Calculations on an O atom (bonded to H and C, and to 2 Ta of the surface) of intact adsorbed iPrOH on adsorbate-free Ta (110) facet (coverage 0.81 per nm²) with r²SCAN ΔSCF on r²SCAN+rVV10 geometries (remark: at best metastable, as a reacted form is lower) yield an E_B(O 1s) (E_F = 0, calibrated to one experimental line) of 533.65 eV.
With r²SCAN ΔSCF on r²SCAN+rVV10 geometries, we obtain for a surface O atom (bonded to 3 Al, and to Hf of the adsorbate; 1.9 Å below the adsorbate-free surface's top heavy atom) beside intact adsorbed Hf(OiPr)4 on a-Al2O3 (7.2 OH/nm²) (coverage 0.45 per nm²) (remark: its lab check passed, but had no case like this; one small patch, and a learned potential made the glass; the surface is metastable, as it has a lower form) an O 1s core-level binding energy (CLBE, from the surface's pre-adsorption vacuum level, aligned to one measured peak) of 535.74 eV, an O 1s CLS relative to the substrate component of -0.29 eV, an O 1s XPS shift due to initial-state effects, measured from the substrate's own peak of -0.33 eV and a final-state relaxation term in BE(O 1s) − BE(substrate O 1s) of 0.04 eV.